We ran r²SCAN + transition-state theory with a kT/h prefactor on missing O atom near the interface of amorphous Hf0.5Zr0.5O2 with amorphous SiO2 (0.3 Å into the amorphous Hf0.5Zr0.5O2 from interface 1, total charge 0, reaction: the O vacancy + H2 → 2 H on its cations) (remark: one path at one site in one model; the H2 is bound to the site; not checked against measurements) and found that its log10 of the zero-point-corrected reverse rate per second (at 125 °C) is -2.0 and its log10 of the zero-point-corrected reverse rate per second (at 400 °C) is 4.3. When near-interfacial oxygen vacancy in the GeO2/Ge(001) system (2.1 Å into the amorphous GeO2 from interface 1, total charge +1, reaction: Ge-H-Ge → Ge-Ge + H on a nearby anion) is calculated with r²SCAN + transition-state theory with a kT/h prefactor (remark: one path at one site in one model; the products have a lower arrangement; not checked against measurements), the log10 of the zero-point-corrected reverse rate per second (at 125 °C) is -15.3 and the log10 of the zero-point-corrected reverse rate per second (at 400 °C) is -3.5.